First-principles data

Crystal & Space group & Case & Method & Remark & Result \\
\hline
FeAu5Ag2 & I4/mmm & - & GGA-PBEsol & - & calculated VBM–CBM gap 0.00 eV \\
PoSe$_2$ & No. 166 & +3% axial strain along [1$\bar{1}$00] at fixed cross-section & rev-vdW-DF2 & - & strain energy 5.366 meV atom⁻¹; tension-positive uniaxial stress 1.987 GPa \\
Hf2N2O & C2/m & +2% biaxial strain in the (001) plane, other dimensions held & r2SCAN meta-GGA & - & hole conductivity effective mass (directional harmonic mean) 0.901 m_e; strain energy 14.34 meV atom⁻¹; mean in-plane stress σ$_∥$ (positive = tensile) 9.645 GPa \\
Al$_4$Se$_4$TeS & No. 25 & -3% equibiaxial strain in (100) & GGA-PBEsol & - & average electron effective mass 0.30 m_e \\
Mn$_2$FeIr$_2$CoGa$_2$ & No. 115 & - & r2SCAN meta-GGA & doubtful; without LO-TO splitting & ω$_{max}$(Γ) 268 cm⁻¹ \\
MgScRhPt & P4/nmm & - & r2SCAN meta-GGA & - & DOS near E$_F$ (about ±0.4 eV) 0.345 states/eV per atom \\
SrLi$_2$Ag & No. 63 & - & SOGGA & - & ΔH$_f$ -0.10 eV atom⁻¹ \\
MoNi3Ge2Si2 & Amm2 & - & SevenNet-0 (machine-learned potential) & - & G$_{Hill}$ 32.66 GPa; aggregate Young's modulus Y (VRH) 92.38 GPa; VRH Poisson's ratio 0.414; polycrystalline longitudinal sound velocity 5.467 km/s; transverse sound velocity v$_t$ of the polycrystalline aggregate 2.093 km/s; Debye temperature derived from elastic moduli 299.2 K \\
ScInAlN$_3$ & No. 156 & under uniaxial strain of -2.4% in the [0001] direction & SevenNet-l3i5 (machine-learned potential) & - & cell volume per atom 13.6 Å³ per atom \\
MgZn$_4$SSe$_4$ & No. 160 & - & WC & - & average electron effective mass 0.12 m_e \\
stannite Cu$_2$CdSiTe$_4$ & No. 121 & - & HSE06 hybrid DFT & - & ΔH$_f$ -0.31 eV atom⁻¹ \\
PbB2Te4 & I422 & - & GGA-PBEsol & - & Debye temperature derived from elastic moduli 197.7 K \\